First-principles data

With r2SCAN+rVV10, we obtain for the (010) facet of ScGaN₂ (scandium gallium nitride) (C2/m, No. 12) (4.6 Å thin film) (remark: doubtful: the cell's symmetry or starting geometry may have kept it from a lower structure) an E_surf of 2.99 J m-2.

Calculations on the (001) facet of YCu₄P₂ (yttrium copper phosphide) (P4₂/mnm, No. 136) (5.6 Å thin film) with optB86b-vdW (remark: doubtful: it includes the strain energy of another functional's geometry) yield an E_surf of 1.51 J m-2.

Calculations on C40 CrSi₂(0001) surface (P6₂22, No. 180) (10.5 Å thin film) with rSCAN (remark: doubtful: it includes the strain energy of another functional's geometry) yield an E_surf of 1.98 J m-2.

With DFT (r2SCAN), we obtain for the (110) facet of Y-Hf-Rh compound Y₄HfRh₅ (P4/mmm, No. 123) (7.0 Å thin film) an E_surf of 1.45 J m-2.

Calculations on the (110) surface of Zr3Fe2Ir (P4/mmm) (4.5 Å film) with DFT (PBEsol) yield an E_surf of 1.84 J m-2.

With BEEF-vdW, we obtain for the (110) surface of GeTe2 (I-42d) (8.3 Å film) (remark: doubtful: it includes the strain energy of another functional's geometry) an E_surf of 0.39 J m-2.

With DFT (PBEsol), we obtain for the (10-10) facet of Zr-Ta compound ZrTa₂ (P6₃/mmc, No. 194) (9.6 Å thin film) an E_surf of 2.21 J m-2.

With TM, we obtain for the (111) facet of Pd-In compound PdIn₂ (Fm-3m, No. 225) (11.0 Å thin film) (remark: doubtful: it includes the strain energy of another functional's geometry) an E_surf of 1.01 J m-2.